Simulation summary

Calculations on the complex formed by chlorine incorporated on the oxygen sublattice and hafnium incorporated on the zirconium sublattice in monoclinic ZrO2 in P21/c (charge 0, spin 1/2, on the O site with 3 Zr at a mean 2.09 Å, about C1 symmetry, nucleus: Zr with 7 O at 2.03 to 2.32 Å, 4.02 Å from the atom with the most spin) with PBEsol on HSE06 geometries (remark: hardly checked against measurements for such a metal; much of the isotropic part may be the PAW potential's error; the isotropic part is numerically unsure by about 3 MHz; the orbital term is left out, and may be large; the isotropic part lacks core polarization) yield an isotropic ⁹¹Zr hyperfine coupling a of 6.04 MHz.